Calculated properties

compound & space group & system & theory & remark & result \\
\hline
Ba$_{2}$SnO$_{4}$ (barium orthostannate) & Pbam & - & B3LYP & - & calculated largest gap near E$_{F}$ 3.925 eV; calculated occupied-unoccupied gap 3.925 eV \\
NbMo(010) slab & Cmmm & 4.6 Å film & AM05 & doubtful: it includes the strain energy of another functional's geometry & γ$_{surf}$ 2.83 J/m2 \\